[HSE] Zr3O2, film, in (10-11) orientation,, around 12 angstroms thick, outermost zirconium swapped out for hafnium (remark: doubtful: this k-mesh is coarse for a metal): work function = 2.94 eV
[optB88-vdW] monoclinic NiSiO3 (001) surface in C2/c, no. 15, 4.9 Å thick: work function = 5.89 eV
[v2-sregTM] orthorhombic TiCoGeSi (100) surface in Pmn21, no. 31, 5.7 Å thick: work function = 4.53 eV
[HLE17] PdNiCu4, film, in (110) orientation,, thickness: approx. 9 Å: work function = 5.08 eV
[r²SCAN] hexagonal MoGe2 (0001) surface in P6222, no. 180, 9.0 Å thick: work function = 4.29 eV
[HSE12s] Ag3Cu7 in P4/mmm, (110) surface, 6.0 Å film: work function = 4.38 eV
[GGA-PBEsol] tetragonal Hf3TiPd2 (110) surface in P4mm, no. 99, 4.6 Å thick: work function = 4.13 eV
[GGA-PBEsol] tetragonal WMo2Cr (110) surface in P4mm, no. 99, 6.5 Å thick: work function = 4.82 eV
[optB88-vdW] GaSn2Sb in I-42d, (110) surface, 11.2 Å film: work function = 4.27 eV
[HSE] rhombohedral BaRh2Sb (10-10) surface in R-3m, no. 166, 5.2 Å thick: work function = 2.63 eV
[vdW-DF-C09] PtNi2Cu3 in Cm, (010) surface, 5.2 Å film: work function = 4.57 eV
[HISS] orthorhombic V3Cu (010) surface in Cmmm, no. 65, 3.9 Å thick: work function = 4.17 eV
[r²SCAN] rhombohedral CoPtGe4 (11-20) surface in R-3m, no. 166, 8.1 Å thick: work function = 4.91 eV
[r2SCAN+SOC] Ba3Zn4Ge2 in C2/m, (010) surface, 6.6 Å film: work function = 2.94 eV
[GGA-PBEsol] tetragonal Mn2CoNi (100) surface in I-4m2, no. 119, 5.2 Å thick (remark: doubtful): work function = 4.68 eV
[vdW-DF3-opt2] tetragonal BSi2P (110) surface in I-42d, no. 122, 15.8 Å thick: work function = 4.95 eV
[BEEF-vdW] Co2TlSe2 in I4/mmm, (101) surface, 3.6 Å film: work function = 4.61 eV
[BEEF-vdW] Hf2Au3Cu, film, in (110) orientation,, around 7 angstroms thick, outermost gold swapped out for palladium: work function = 4.34 eV
[GGA-PBEsol] cubic YGa3 (111) surface in Pm-3m, no. 221, 7.3 Å thick: work function = 4.01 eV
[r²SCAN] triclinic Ta3W2Mo2 (001) surface in P-1, no. 2, 11.9 Å thick: work function = 4.40 eV
[LDA] ScPd4As2 in P42/mnm, (001) surface, 6.0 Å film: work function = 4.57 eV
[GGA-PBEsol] tetragonal TiRu3Al2 (101) surface in P4/mmm, no. 123, 11.4 Å thick: work function = 4.27 eV
[r2SCAN+SOC] La3Zn2 in I4/mmm, (110) surface, 7.9 Å film: work function = 2.97 eV
[HISS+SOC] orthorhombic TiPtSi2 (100) surface in Pmn21, no. 31, 10.0 Å thick: work function = 4.41 eV